r2SCAN+rVV10 gives KErCl4 [C2/c] an Er–Cl nearest-neighbor distance of 2.53 Å and a K–Cl nearest-neighbor distance of 3.12 Å.
r2SCAN+rVV10 predicts that PuSn2F8 [C2/m] has a Pu-site μ_spin magnitude (incl. SOC) of 3.43 μB and a net μ_spin (SOC) of 3.86 μB per formula unit.
DFT (r2SCAN) predicts that KCaBeF5 [C2/c] has an energy offset between the first and second valence bands of 0.00 eV.
DFT (r2SCAN) gives La2CoSi2 [C2/m] an average net Bader charge per La atom of 1.36 e, an average net Bader charge per Co atom of -0.59 e and an average net Bader charge per Si atom of -1.06 e.